Within r2SCAN, the Sb_{Hg} defect (site 1 of 2) in MgHg2Zn2Te5 (R3m, rhombohedral) (sublattice concentration 1/8) is found to have a substitution energy E_sub of 1.91 eV.

Within PBEsol, the Mg_{Ni} defect in B2 nickel monoaluminide (Pm-3m, cubic) (sublattice concentration 1/16) is found to have a substitution energy E_sub of 2.15 eV.

Within SevenNet-l3i5 (machine-learned potential), the Bi_{As} defect in Sc4Sb2AsTe (P2/m, monoclinic) (sublattice concentration 1/4) is found to have a substitution energy E_sub of 1.24 eV.

Within rev-vdW-DF2, the Mo_{W} defect (site 3 of 3) in W3ReSe8 (Pmm2, orthorhombic) (sublattice concentration 1/6) is found to have a substitution energy E_sub of -0.42 eV.

Within PBEsol, the Mn_{Sc} defect (site 2 of 2) in Y3ScO6 (R-3, rhombohedral) (sublattice concentration 1/4) (remark: doubtful: two programs disagree under PBEsol) is found to have a substitution energy E_sub of 6.19 eV.

Within rVV10, the Zn_{Co} defect in Sc4IrCo2 (R-3m, rhombohedral) (sublattice concentration 1/8) (remark: doubtful: it includes the strain energy of another functional's geometry) is found to have a substitution energy E_sub of -0.15 eV.

Within r2SCAN, the Hf_{V} defect in cryolite-type sodium hexafluorovanadate(III) (sublattice concentration 1/4) is found to have a substitution energy E_sub of -2.41 eV.

The Pt_{Pd} defect in PdBiSe (P213, cubic) (sublattice concentration 1/8) was studied in BEEF-vdW (remark: doubtful: it includes the strain energy of another functional's geometry), where its substitution energy E_sub equals 0.03 eV.

Within r²SCAN+D3(BJ)-ATM+SOC, the P_{Sb} defect (site 1 of 5) in InGa5AsSb5 (P3m1, trigonal) (sublattice concentration 1/20) (remark: doubtful: it includes the strain energy of another functional's geometry) is found to have a substitution energy E_sub of -0.15 eV.

The Bi_{Mn} defect in manganese aluminum (Pm-3m, cubic) (sublattice concentration 1/16) was studied in HSE06, where its substitution energy E_sub equals 3.17 eV.

The Bi_{Te} defect (site 2 of 2) in ordered CdS0.25Te0.75 (Pmm2, orthorhombic) (sublattice concentration 1/12) was studied in r²SCAN+rVV10 (remark: doubtful), where its substitution energy E_sub equals 2.13 eV.

The Pb_{Mg} defect (13-fold site) in Mg2Hf2Pt3 (R3m, rhombohedral) (sublattice concentration 1/8) was studied in PET-MAD-S 1.6 (machine-learned potential), where its substitution energy E_sub equals 1.59 eV.

Hf substituting for Al in Fe3Al (Fm-3m) (1 in 8) was studied in PBEsol, where its substitution energy E_sub equals 0.76 eV.

The Cu_{Ag} defect (12-fold site) in YAg8Al4 (C2/m, monoclinic) (sublattice concentration 1/16) was studied in GAM (remark: doubtful: it includes the strain energy of another functional's geometry), where its substitution energy E_sub equals -0.20 eV.

The Br_{Se} defect (site 1 of 4) in 6R-tantalum diselenide (R3m, rhombohedral) (sublattice concentration 1/16) was studied in HSE06+D3(BJ) (remark: doubtful: the cells may differ in a second way, such as a distortion that only some of them made, so their differences needn't come from the stated change), where its substitution energy E_sub equals -0.01 eV.

Within PET-MAD-S 1.6+D3(BJ) (machine-learned potential), the C_{As} defect (site 6 of 6) in ordered GaP0.25As0.75 (Cm, monoclinic) (sublattice concentration 1/12) is found to have a substitution energy E_sub of 2.41 eV.

Within r²SCAN+D3(BJ), the Cu_{Ir} defect (next to 4 Ir and 8 Ta) in Ta3WIr4 (Pmmm, orthorhombic) (sublattice concentration 1/16) is found to have a substitution energy E_sub of 1.48 eV.

The Hf_{Pb} defect in massicot (lead(II) oxide) (sublattice concentration 1/16) was studied in r²SCAN+rVV10+SOC (remark: doubtful: it includes the strain energy of another functional's geometry), where its substitution energy E_sub equals -2.84 eV.

C substituting for N in Zr2InN (P63/mmc) (1 in 8) was studied in PBEsol, where its substitution energy E_sub equals 1.55 eV.

The Sr_{K} defect in KTe3O6F (R-3, rhombohedral) (sublattice concentration 1/4) was studied in HSE06 (remark: doubtful: it includes the strain energy of another functional's geometry), where its substitution energy E_sub equals -0.08 eV.

Within LDA, the Mo_{Sb} defect (site 1 of 3) in SbTe (P-3m1, trigonal) (sublattice concentration 1/18) (remark: doubtful: it includes the strain energy of another functional's geometry) is found to have a substitution energy E_sub of 1.63 eV.

Within PBEsol, the As_{Ge} defect in Hf3GeCN (P-3m1, trigonal) (sublattice concentration 1/6) is found to have a substitution energy E_sub of -0.16 eV.

Within MACE-MPA-0 (machine-learned potential), the Zr_{W} defect in TaW2Mo5 (I4/mmm, tetragonal) (sublattice concentration 1/8) is found to have a substitution energy E_sub of -0.04 eV.

The Rb_{Ba} defect in BaMgLaRuO6 (I-4, tetragonal) (sublattice concentration 1/4) was studied in PBEsol (remark: not the ground state), where its substitution energy E_sub equals 3.93 eV.